According to r²SCAN, Ni7Ti9O24 (R3, rhombohedral) has a modulus of rigidity (G) of 82 GPa and a modulus of elasticity in tension of 216 GPa. According to r²SCAN+U+rVV10, CuSe2O5 (C2/c, monoclinic) has a modulus of rigidity (G) of 19 GPa and a modulus of elasticity in tension of 47 GPa.